First-principles data

We ran ωB97M(2)//PBE0-D3(BJ) on the gas-phase reaction SeCl(hmds) → SeCl + hmds (hmds: bis(trimethylsilyl)amido) (remark: not checked against measurements) and found that its bond dissociation enthalpy at 298 K is 289.9 kJ/mol.
We ran harmonic transition-state theory on r²SCAN+rVV10//rev-vdW-DF2 on the reaction HI* + O* → OH* + I* on Co(0001) (remark: the same calculation in rev-vdW-DF2 missed its lab check on barriers; no saddle, as the path falls straight to the products) and found that its log10 of the forward rate constant in s⁻¹ (200 °C, per site at unit coverages) is 13.0, its log10 of the forward rate constant in s⁻¹ (300 °C, per site at unit coverages) is 13.1, its log10 of the forward rate constant in s⁻¹ (400 °C, per site at unit coverages) is 13.1 and its log10 of the backward rate constant in s⁻¹ (300 °C, per site at unit coverages) is -4.5.
When the reaction MoOCl3* + H2 → MoHOCl2* + HCl on NH2/NH3-terminated AlN(0001) (75%/25% of top-layer Al sites) after N-H* + MoOCl4 → N-MoOCl3* + HCl (at a gas pressure of 10 Pa, in a 1.00 nm² simulation cell) is calculated with transition-state theory on HSE06-D3(BJ)//r²SCAN+rVV10 (remark: not checked against measurements; the polar slab has an unscreened field; the precursor's own reaction is doubtful; the reference surface relaxed to a lower form), the Arrhenius activation energy of the reaction from the adsorbed state (250 °C) is 0.91 eV, the log10 of the rate constant of the reaction from the adsorbed state in s⁻¹ (250 °C) is 1.3, the log10 of the reverse rate constant in s⁻¹ (250 °C) is 11.2, the Arrhenius activation energy of desorption of the gaseous product (250 °C) is 0.46 eV, the log10 of the rate constant of desorption of the gaseous product in s⁻¹ (250 °C) is 10.9 and the log10 of the reaction probability per collision (250 °C) is -11.7.
We ran harmonic transition-state theory on RPBE//rev-vdW-DF2 on the reaction SiH* → H* + Si* on Ru(0001) precovered with 11.8 O per nm² (1.02 nm² cell) (remark: the barrier may be too high, as the path starts above the reactants' lowest state) and found that its log10 of the forward rate constant in s⁻¹ (200 °C) is 6.3, its log10 of the forward rate constant in s⁻¹ (300 °C) is 7.6, its log10 of the forward rate constant in s⁻¹ (400 °C) is 8.5 and its log10 of the backward rate constant in s⁻¹ (300 °C, per site at unit coverages) is 11.6.
We ran optB88-vdW//r²SCAN+rVV10 on (cyclopentadienyl)tris(dimethylamido)hafnium adsorbed on a full inhibitor layer of HCOOH (bound by HCOOH + OH* → CHO2* + H2O; 6.7 per nm²) on a-HfO2 with a surface OH coverage of 6.7 per nm² (A = 1.19 nm² per cell) (remark: not checked against measurements; one patch of a glass that a learned potential made) and found that its molecular adsorption energy (negative if bound) is -1.26 eV.
We ran PBE0-D3(BJ)//ωB97X-D3(BJ) on the gas-phase ion-pair formation e⁻ + Ta(NEt)Cl3 → Ta(NEt)Cl2⁺ + Cl⁻ + e⁻ (remark: not checked against measurements) and found that its thermochemical threshold energy at 0 K is 9.08 eV.
When Hf0.5Zr0.5O2:Sc (Pca2₁, 6.25% cation-site substitution, 1.56% of O sites vacant for charge balance) (film constrained in plane to the (001) net of the polar phase, biaxially strained by +3%, own lowest-energy orientation, alloy modeled by one Hf15Zr15Sc2O63 SQS) is calculated with DFT (LDA) (remark: not checked against measurements), the energy relative to the polar Pca21 film is -22.8 meV per formula unit.
We ran ωB97M-V//ωB97X-D3(BJ) on the gas-phase DI channel e⁻ + HfOBr → 2e⁻ + HfBr⁺ + O (remark: not checked against measurements; spin-contaminated) and found that its thermochemical threshold energy at 0 K is 14.29 eV.